HSE06 run on AgRhBr4 (C2/m) finished: theoretical least direct gap = 1.98 eV, theoretical band gap with spin-orbit coupling = 1.37 eV